Computed values

Compound & Symmetry & Case & Functional & Remark & Substitution energy E$_{sub}$ [eV] \\
\hline
CaRh2GaSi & I4mm & Sn substituting for Ga, 1 in 5 & AM05 & doubtful: it includes the strain energy of another functional's geometry & 0.4 \\
beta-indium monoselenide & - & point defect Ir$_{\mathrm{In}}$, 1 in 16 & r2SCAN+rVV10 & doubtful & 3.0 \\
MoSi2-type PdTi$_{2}$ & I4/mmm & point defect As$_{\mathrm{Ti}}$, 1 in 18 & PET-MAD-S 1.6 (machine-learned potential) & - & -0.4 \\
Pd3AuBi2Sb6 & R-3 & P substituting for Bi, 1 in 8 & PET-OMat-S (machine-learned potential) & - & -0.1 \\
monoclinic CdPb$_{3}$S$_{2}$Te$_{2}$ & Pm & point defect Na$_{\mathrm{Cd}}$, 1 in 4 & PET-OMAD-S (machine-learned potential) & - & -1.1 \\
cubic Cr$_{4}$HfNb & F$\bar{4}$3m & substitutional vanadium impurity at the Cr site, 1 in 16 & SevenNet-l3i5 (machine-learned potential) & - & -0.1 \\
Y2Cr2C3 & C2/m & P substituting for C (3-fold site), 1 in 12 & AM05 & doubtful: it includes the strain energy of another functional's geometry & -0.9 \\
monoclinic K$_{2}$Ti$_{2}$O$_{5}$ (potassium dititanate) & C2/m & point defect P$_{\mathrm{O}}$ (next to 1 Ti), 1 in 20 & SevenNet-l3i5 (machine-learned potential) & - & 5.1 \\
Si2Se & - & Bi substituting for Se in a sheet, 1 in 16 & HSE06 hybrid DFT & - & 1.5 \\
triclinic Br$_{6}$GaRb & P1 & point defect Te$_{\mathrm{Br}}$ (site 3 of 6), 1 in 18 & DFT (PBEsol) & - & 2.5 \\
orthorhombic Ir$_{6}$MnTi$_{5}$ & Immm & point defect Pd$_{\mathrm{Ir}}$ (13-fold site), 1 in 12 & MACE-MPA-0 (machine-learned potential) & - & 0.6 \\
hexagonal TiTe$_{2}$ (titanium ditelluride) & P6$_{3}$mc & point defect S$_{\mathrm{Te}}$ (site 1 of 2), 1 in 16 & rev-vdW-DF2 & doubtful: it includes the strain energy of another functional's geometry & -1.1 \\
Rh2O3(II)-type aluminum oxide & - & point defect Pb$_{\mathrm{Al}}$, 1 in 16 & AM05 & doubtful: it includes the strain energy of another functional's geometry & 7.9 \\
Cd4Zn2S3Te3 & P1 & Bi substituting for Cd (site 3 of 4), 1 in 8 & PET-OMAD-S+D3(BJ) (machine-learned potential) & - & 1.5 \\
rhombohedral AgMg$_{4}$Pt$_{2}$ & R$\bar{3}$m & point defect Ni$_{\mathrm{Ag}}$, 1 in 4 & HSE06 hybrid DFT & doubtful: it includes the strain energy of another functional's geometry & 0.3 \\
tetragonal InRu$_{3}$Sc$_{4}$ & P4/mmm & point defect Zr$_{\mathrm{Sc}}$, 1 in 16 & vdW-DF-C09 & doubtful: it includes the strain energy of another functional's geometry & 0.0 \\
orthorhombic CuHfS$_{3}$Tl & Cmcm & point defect N$_{\mathrm{S}}$ (3-fold site), 1 in 18 & r2SCAN meta-GGA & doubtful & 2.1 \\
tetragonal Ir$_{3}$Ni & P4/mmm & point defect Pd$_{\mathrm{Ni}}$, 1 in 8 & PET-OMat-S (machine-learned potential) & - & 0.4 \\
rhombohedral BiCl$_{6}$Cu$_{2}$Tl & R$\bar{3}$ & point defect Pb$_{\mathrm{Bi}}$, 1 in 4 & r2SCAN meta-GGA & - & -0.3 \\
orthorhombic HfMo$_{3}$Si$_{8}$Ti$_{4}$ & Pmm2 & point defect As$_{\mathrm{Si}}$ (site 2 of 4), 1 in 16 & r2SCAN meta-GGA & - & -0.1 \\
tetragonal Nb$_{7}$V & I4/mmm & point defect Zr$_{\mathrm{V}}$, 1 in 4 & MACE-MPA-0 (machine-learned potential) & - & 0.2 \\
Rb2PbZnF6 & Fm-3m & Cl substituting for F, 1 in 24 & DFT (PBEsol) & - & 2.1 \\
Al7P5As2 & R3m & Te substituting for As (site 1 of 2), 1 in 8 & r2SCAN meta-GGA & - & 1.5 \\
hexagonal LaPd$_{6}$Si$_{4}$ & P$\bar{6}$m2 & point defect Ge$_{\mathrm{Si}}$ (9-fold site), 1 in 12 & PET-OMat-S (machine-learned potential) & - & 0.5 \\